[rev-vdW-DF2//r2SCAN+rVV10] amorphous SiO₂ with 4.1 × 10¹⁴ OH groups/cm², reaction O-H* + O-GaCl2* → (O)2GaCl* + HCl (later ligand exchange; following O-H* + GaCl3 → O-GaCl2* + HCl; the grafted Ga is bonded to one O and one OH of the surface), 1.45 nm² cell (remark: r2SCAN+rVV10 missed its lab check on barriers; one patch of a glass that a learned potential made): activation energy Ea = 1.35 eV
[HSE06-D3(BJ)//r2SCAN+rVV10] bare Cu2O(111), reaction InMe3 → InMe2* + Me* (dissociative adsorption), 1.24 nm² cell (remark: r2SCAN+rVV10 missed its lab check on barriers; a lower path may exist; a more strongly bound state lies off this path; the gas binds more strongly elsewhere, from where a barrier would be higher; the reference surface relaxed to a lower form; the surface rearranged as it relaxed): activation energy from the adsorbed state = 0.22 eV
[ωB97M-V//r2SCAN+rVV10] β-ZrF4(-111), ligand transfer F* + AlH(CH3)2 → H* + AlF(CH3)2, which hands H to a top Zr atom (originally bonded to 6 F), 1.80 nm² cell (remark: r2SCAN+rVV10 missed its lab check on barriers; a higher saddle may lie on the way; a lower path may exist): activation energy from the adsorbed state = 0.57 eV, transition state energy with respect to the separated reactants = -0.95 eV, transition-state energy relative to the adsorbed products = 0.27 eV, largest cumulative energy rise from any state to a later one on the reaction and desorption pathway = 2.01 eV
[r2SCAN+rVV10] hydroxylated (110) face of rutile SnO₂ with 4.7 terminal OH and 4.7 bridging OH per nm², reaction O-SnBr3* + H2O → O-SnBr2(OH)* + HBr (co-reactant's ligand exchange; following O-H* + SnBr4 → O-SnBr3* + HBr; the grafted Sn is bonded to one O and one OH of the surface), 1.29 nm² cell (remark: this method missed its lab check on barriers; sensitive to the slab's thickness): activation energy from the adsorbed state = 0.90 eV, ETS relative to separated reactants = 0.19 eV, energy barrier of the reverse surface reaction, from adsorbed products = 0.04 eV, max(Ej − Ei) over all states i and later states j of the reaction path, including the desorbed state = 1.17 eV
[HSE06-D3(BJ)//r2SCAN+rVV10 with a CCSD(T) cluster correction] (0001)-oriented beta-Si₃N₄ with surface concentrations of 6.0 NH₂/nm2 and 6.0 NH/nm2, reaction N-SiH2(NEt2)* + NH3 + NH3 → N-SiH2(NH2)* + HNEt2 + NH3 (co-reactant's ligand exchange; following N-H* + SiH2(NEt2)2 → N-SiH2(NEt2)* + HNEt2; the grafted Si is bonded to one NH of the surface), 1.50 nm² cell (remark: r2SCAN+rVV10 missed its lab check on barriers): activation energy from the adsorbed state = 1.44 eV, TS energy relative to isolated reactants = 0.78 eV, reverse energy barrier from the product state before desorption = 1.35 eV
[r2SCAN+rVV10] hydroxylated Al₂O₃(0001) of the α phase, with 5.1 terminal and 5.1 bridging OH groups per nm², reaction O-H* + ZrCl4 → O-ZrCl3* + HCl (first ligand exchange), 1.37 nm² cell (remark: this method missed its lab check on barriers; other bonds change too): activation energy from the adsorbed state = 1.10 eV, overall barrier Eb (biggest climb from any state to a downstream state, up to and including desorption) = 1.30 eV
[RPBE//r2SCAN+rVV10] hydrogen-terminated germanium (111) with one Ge-H bond per top-layer atom, etch step (*Ge)GeHCl2 → *GeCl + GeHCl(g) (GeHCl leaving), 1.25 nm² cell (remark: r2SCAN+rVV10 missed its lab check on barriers; a lower path may exist; the saddle may be that of another motion): reaction barrier height = 1.26 eV, backward barrier from a reaction intermediate = 0.39 eV, max(E_later − E_earlier) over all pairs of states on the reaction pathway, desorption included = 1.26 eV
[rev-vdW-DF2//r2SCAN+rVV10] hydroxylated monoclinic HfO₂(1̄11) with 2.3 terminal and 2.3 bridging OH/nm², reaction O-H* + Mn(EtCp)2 → O-Mn(EtCp)* + EtCpH (first ligand exchange), 1.31 nm² cell (remark: r2SCAN+rVV10 missed its lab check on barriers; a lower path may exist; crowded by its periodic images): activation energy from the adsorbed state = 0.50 eV, energy barrier of the reverse surface reaction, from adsorbed products = 0.56 eV
[rev-vdW-DF2//r2SCAN+rVV10] GaN(0001) with a mixed termination of 75% Ga–NH₂ and 25% Ga–NH₃, etch step *Ga + *NH2 + HI(g) → *Ga-I + NH3(g) (HI turning NH2 into NH3), 1.05 nm² cell (remark: not checked against measurements; a higher saddle may lie on the way; the polar slab has an unscreened field; the saddle covers only a later part of the step; the saddle may be that of another motion): forward activation energy, relative to the initial state (IS) = 1.01 eV, transition state energy with respect to the separated reactants = -0.01 eV
[HSE06-D3(BJ)//r2SCAN+rVV10 with a ωB97M-V cluster correction] H-covered Si(111), reaction GeH3SiH3(g) + H* → SiH3* + GeH4(g) (exchange with a surface group; the molecule's Si atom gives one of its own H atoms to the leaving group, and takes the surface's) at a surface Si atom, 1.15 nm² cell (remark: not checked against measurements): activation energy from the adsorbed state = 1.93 eV, TS energy relative to isolated reactants = 1.63 eV, reverse energy barrier from the product state before desorption = 2.07 eV, overall barrier Eb (biggest climb from any state to a downstream state, up to and including desorption) = 1.93 eV
[HSE06-D3(BJ)//r2SCAN+rVV10] adsorbate-free GaAs(110), reaction PH3(g) → PH2* + H* (dissociative adsorption; PH2 goes to the Ga atom and H to the Bi atom) at two bonded surface atoms (bare Ga and bare Bi), 1.35 nm² cell (remark: r2SCAN+rVV10 missed its lab check on barriers; a higher saddle may lie on the way): activation energy from the adsorbed state = 1.68 eV, ETS relative to separated reactants = 0.74 eV, reverse barrier = 0.74 eV
[rev-vdW-DF2//r2SCAN+rVV10] (110) face of GaP, otherwise bare, reaction Al(CH3)2* → AlCH3* + CH3* (decomposition of an adsorbed fragment; the group's CH3 moves to a surface Ga atom that is bonded to its site, and its Al atom bonds to a surface P atom that is two bonds from its site) at two bonded surface atoms (Ga-CH3 and P-Al(CH3)2), 1.25 nm² cell (remark: r2SCAN+rVV10 missed its lab check on barriers; the surface rearranged as it relaxed): energy barrier from the path's initial state = 0.39 eV, reverse barrier = 0.18 eV